DFT results

Cmcm ZrSi(001) on P-421m BaS3(101)
functional: r2SCAN+rVV10 with HSE06 band edges
remark: this method failed a lab check: a barrier's change between two metals on one substrate
n-type barrier height: 0.97 eV
p-type barrier height: 1.48 eV